Calculated properties

Formula; Space group; System; Theory; Remark; Isotropic part of the zinc-67 hyperfine coupling [MHz]; Zn-67 anisotropic HFCC A_dip (A∥ = A_iso + 2A_dip) [MHz]
wurtzite ZnO; P63mc; Ag on Zn's site next to interstitial H, charge +1, spin 1/2, about Cs symmetry, nucleus: Zn with 4 O at 1.94 to 2.01 Å, 3.03 Å from the atom with the most spin, mean of 2 alike; HSE; "sensitive to the k-mesh; the isotropic part lacks core polarization"; -6.94; 0.87